Calculated properties

With r2SCAN+rVV10, we obtain for the reaction [C6H6N]* + Si(OH)(OtBu)3 → OH* + [C6H6N]Si(OtBu)3* (Si(OH)(OtBu)3 = tris(tert-butoxy)(hydroxy)silane) at a full inhibitor layer of aniline (bound by aniline → C6H6N* + ½ H2; 1.9 per nm²) on bare Ru(0001) (1.57 nm² cell) (remark: an unconfirmed saddle) a reacting Si-N distance at the transition state of 1.82 Å, a reacting Si-O distance at the transition state of 2.31 Å and a reacting O-Ru distance at the transition state of 2.11 Å.